Crystal; Case; Method; Remark; Energy of the parent bulk crystal relative to the bulk monoclinic (P21/c) phase [meV per cation]
free-standing (100) slab of tetragonal (P42/nmc) HfO2 with 8 cation layers; indexed on a 3.6 × 3.6 × 5.2 Å cell, with 1 × (O replaced by 2 Cl) on each face per 37 Å² cell; PBEsol on r²SCAN+rVV10 geometries; not checked against measurements; 134.8
free-standing (011) slab of polar orthorhombic (Pca21) ZrO2 with 8 cation layers; polar axis c, with 1 × (O replaced by 2 Cl) on each face per 38 Å² cell, faces named by its polarization as cut; r²SCAN+rVV10; not checked against measurements; 34.8
nonpolar o-phase (Pbcn) Hf0.5Zr0.5O2 (010) film with 6 layers of metal ions and vacuum on both sides; indexed on a 4.9 × 5.7 × 5.2 Å cell, Hf and Zr in alternate planes, with 2 H2O taken up on each face per 26 Å² cell; LDA on r²SCAN+rVV10 geometries; not checked against measurements; 194.4